formula  space group  system  functional  remark  result
Ba4 O10 Ru3 (001)  Cmce, no. 64  top layer a half-occupied layer of O, then RuO2  DFT-r2SCAN  -  surface energy 0.9 J/m2
Cu0.746Ag0.254  Fm-3m, no. 225  random alloy  DFT-r2SCAN  -  formation energy 0.1 eV/atom
La2 O9 W2  P-1, no. 2  point defect La_i, in the growth that favours it most  r2SCAN with HSE06 band edges  -  formation energy with Fermi level at valence band top (charge +3) -5.81 eV; formation energy with Fermi level at valence band top (charge +2) -2.33 eV; formation energy with Fermi level at valence band top (charge 0) 5.12 eV; formation energy with Fermi level at valence band top (charge -1) 9.94 eV
stannite-type Cu2ZnSiS4  -  point defect P_Si  DFT-HSE06  -  transition level above valence band (+1/0) 1.70 eV; transition level below conduction band (+1/0) 0.84 eV; transition level above valence band (0/-1) 1.88 eV; transition level below conduction band (0/-1) 0.66 eV
P2 S7 Zr1 (111)  Fddd, no. 70  top layer 2 S, then S, P and 2 S  r2SCAN+rVV10  -  surface energy 0.2 J/m2
K2 Mo2 O7 (010)  P-1, no. 2  top layer 2 O, then K, from the bulk band edges  DFT-HSE06  -  ionization potential 8.2 eV
Cd1 Cu2 S1 Sn1 Te3  Cm, no. 8  point defect Mg_Cu, in the growth that favours it most  r2SCAN+rVV10 with HSE06 band edges  -  formation energy with Fermi level at valence band top (charge +1) 0.68 eV; formation energy with Fermi level at valence band top (charge 0) 1.39 eV
Ag2 As1 Ni2 O6  C2/m, no. 12  -  DFT-r2SCAN  -  volume 12 Å³/atom
chalcopyrite In0.5Al0.5As  -  point defect v_As, in the growth that favours it most  r2SCAN+rVV10 with HSE06 band edges  further charges may be stable  formation energy with Fermi level at valence band top (charge -3) 7.43 eV
BiRhO3  Pnma  (100) surface, ending in 2 O over Bi, from the bulk band edges  DFT-r2SCAN  -  electron affinity 4.5 eV
ordered Sr0.8Ca0.2O  I4/m, no. 87  point defect O_i  r2SCAN with HSE06 band edges  -  transition level above valence band (0/-2) 3.15 eV; transition level below conduction band (0/-2) 1.74 eV
Cl1 O1 Sc1  Pmmn, no. 59  point defect Ni_Sc  r2SCAN+rVV10 with HSE06 band edges  further charges may be stable  transition level above valence band (+1/0) 1.32 eV; transition level below conduction band (+1/0) 4.68 eV; transition level above valence band (0/-1) 1.73 eV; transition level below conduction band (0/-1) 4.27 eV; transition level above valence band (-1/-2) 5.20 eV; transition level below conduction band (-1/-2) 0.80 eV
Si  -  diffusion of interstitial arsenic, singly negative  DFT-r2SCAN  -  migration barrier (in all three dimensions) 0.61 eV
ordered Sr0.25Ca0.75Te  Cmmm, no. 65  point defect H_i  DFT-HSE06  -  transition level above valence band (+1/-1) 1.07 eV; transition level below conduction band (+1/-1) 1.25 eV
bulk 2H-MoS2  -  diffusion of interstitial carbon, net charge 0  DFT-r2SCAN  this method missed its lab check  migration barrier (within the (0 0 1) plane) 2.16 eV
K2 O8 S2 (100)  P-1, no. 2  top layer K, then O, from the bulk band edges  DFT-HSE06  -  electron affinity 1.6 eV